Co$_{8}$Cu$_{2}$Ni [C2/m, no. 12] | HSE03 | mean density of states in a window of roughly ±0.4 eV centred on E$_{F}$ 0.374 states/eV per atom | spin polarization near the Fermi level -42.22 % | maximum atom-resolved spin moment 2.109 Bohr magnetons
AlCo$_{4}$Nb [F-43m, no. 216], Cd at the Al position, 1 of 4 replaced | DFT (PBEsol) | substitution energy 1.3 eV
GeNiZr [P6$_{3}$mc, no. 186] | HSE06 hybrid DFT (remark: doubtful: it includes the strain energy of another functional's geometry) | formation energy -0.9 eV per atom
U₂PN₂ [P3̄m1, No. 164], arsenic on the phosphorus site, 1 out of 6 | HSE06 hybrid DFT | spin polarization near the Fermi level 89.29 % | net spin magnetic moment per cell 18 Bohr magnetons | maximum atom-resolved spin moment 1.208 Bohr magnetons
PtSe$_{2}$Te$_{2}$Zr [Cm, no. 8] | HSEsol | mean density of states in a window of roughly ±0.2 eV centred on E$_{F}$ 0.078 states/eV per atom
Rh$_{8}$Ti(110) surface [I4/mmm, no. 139], 5.7-Å-thick slab | DFT (PBEsol) | mean density of states in a window of roughly ±0.2 eV centred on E$_{F}$ 1.454 states/eV per atom
Ba$_{2}$NiZn(11-20) surface [R3m, no. 160], 6.5-Å-thick slab | r2SCAN meta-GGA | mean density of states in a window of roughly ±0.2 eV centred on E$_{F}$ 0.861 states/eV per atom
GaAl2P2As [I-4m2], Pb substituting for Al, 10% Pb | r2SCAN meta-GGA | net spin magnetic moment per cell 1 Bohr magnetons | maximum atom-resolved spin moment 0.136 Bohr magnetons
ordered TiGe$_{0.5}$Si$_{1.5}$ [Pmm2, no. 25] | r2SCAN meta-GGA | atomic volume 14 Å^3/atom
Hf5Co2Pt [Fmmm], Pd substituting for Pt, 1 in 4 | DFT (PBEsol) | substitution energy 1.0 eV
1T-SiTe$_{2}$, Ni at the Si position, 1 of 9 replaced | r2SCAN+rVV10+SOC (remark: doubtful) | mean density of states in a window of roughly ±0.4 eV centred on E$_{F}$ 0.346 states/eV per atom
ordered Pt$_{2}$Ge$_{0.2}$Si$_{0.8}$ [C2/m, no. 12] | r2SCAN meta-GGA | formation energy -0.7 eV per atom
Ag$_{3}$Br$_{6}$Rb [P1, no. 1], neutral Ag vacancy defect (site 1 of 3), supercell size: 30 atoms | r2SCAN meta-GGA | computed largest gap near E$_{F}$ 2.675 eV | computed HOMO-LUMO gap 0.000 eV
BaHfO$_{8}$Pb$_{5}$ [Immm, no. 71] | r2SCAN meta-GGA | formation energy -1.9 eV per atom
Cu$_{2}$MnS$_{4}$Si(100) surface [I-42m, no. 121], 5.3-Å-thick slab | HISS (remark: doubtful: it includes the strain energy of another functional's geometry) | γ$_{surf}$ 0.6 J/m^2
Mo3Ir [Pm-3n], Pd substituting for Ir, 1 in 8 | DFT (PBEsol) | substitution energy 0.7 eV
cubic perovskite BaNbO3 [Pm-3m], Gd substituting for Ba, 1 in 8 | DFT (PBEsol) | mean density of states in a window of roughly ±0.4 eV centred on E$_{F}$ 0.417 states/eV per atom | maximum atom-resolved spin moment 6.564 Bohr magnetons
Cr [Im-3m], (311) surface, 6.4 Å film | r2SCAN meta-GGA | mean density of states in a window of roughly ±0.2 eV centred on E$_{F}$ 1.011 states/eV per atom
Sn$_{2}$Sr [P-3m1, no. 164], Bi at the Sn position, 1 of 18 replaced | r2SCAN meta-GGA | length of lattice vector a 4.618 angstrom | c 5.428 angstrom | average distance from the dopant site to its 3 nearest neighbors 3.058 angstrom | relative change in volume per atom 0.952 %
delta-MoN [P6$_{3}$mc, no. 186], Re at the Mo position (site 1 of 2), 1 of 16 replaced | rev-vdW-DF2 (remark: doubtful: it includes the strain energy of another functional's geometry) | substitution energy 1.4 eV
Na4HgP2 [R-3m], (11-20) surface, 7.5 Å film | DFT (PBEsol) | E$_{vac}$ − E$_{VBM}$ 3.5 eV
As$_{2}$HfS$_{2}$Zr [C2, no. 5], neutral Zr-on-Hf antisite, 30-atom supercell, elemental reference states | DFT (PBEsol) | ΔE$_{f}$ -0.2 eV
Ca$_{3}$Sn [P6$_{3}$/m, no. 176] | HSE06 hybrid DFT | mean density of states in a window of roughly ±0.2 eV centred on E$_{F}$ 0.262 states/eV per atom
I$_{2}$O$_{2}$Sr$_{2}$Zn [I4/mmm, no. 139], freestanding sheet, layer number N = 1 | DFT-LDA | E$_{vac}$ − E$_{VBM}$ 5.5 eV
Pd$_{7}$Rh$_{2}$ [P-31m, no. 162] | PET-MAD-S 1.6 (machine-learned potential) | minimum optical phonon frequency ω$_{min}$ at the Γ point (imaginary modes negative) 83.36 cm-1
MgZn5SeTe5 [P1], Bi substituting for Zn (site 1 of 5), 1 in 10 | r2SCAN meta-GGA | length of lattice vector a 4.320 angstrom | b lattice parameter 7.221 angstrom | c 11.49 angstrom | average distance from the dopant site to its 4 nearest neighbors 3.045 angstrom | relative change in volume per atom 3.464 %
MnRhTe, slab model of the (110) surface, slab thickness of about 11 Å, indexed in the ordered cell, Mn atoms nearest the surface replaced with Cd | HSE06 hybrid DFT | magnetization M 0.8 Bohr magnetons per atom
V6PtIn [Pm-3], neutral In vacancy, 32-atom cell, from the pure elements | DFT (PBEsol) | ΔE$_{f}$ 2.6 eV
MgZnSe2 [Pmn21], (100) surface, 4.1 Å film | vdW-DF-cx | E$_{vac}$ − E$_{VBM}$ 6.1 eV
BrH$_{3}$S [R3m, no. 160] | rev-vdW-DF2 | G$_{H}$ 8.84 GPa | aggregate Young's modulus Y (VRH) 22.49 GPa | C11 40.94 GPa | C12 13.31 GPa | C13 12.54 GPa | C33 13.70 GPa
AgCuFe2O4 [P-6m2], neutral Ag-on-Fe antisite, 32-atom cell | r2SCAN meta-GGA (remark: doubtful: the moment doesn't fit the electron count, so bands are partly filled on this k-mesh) | computed HOMO-LUMO gap 0.000 eV
IrNbSr(100) surface [P4/nmm, no. 129], 6.8-Å-thick slab | DFT (PBEsol) | mean density of states in a window of roughly ±0.2 eV centred on E$_{F}$ 1.400 states/eV per atom